[HSE06] rhombohedral Na₃AuS₂ (R3̄c, #167) (remark: doubtful: it includes the strain energy of another functional's geometry): heat of formation = -1.0 eV per atom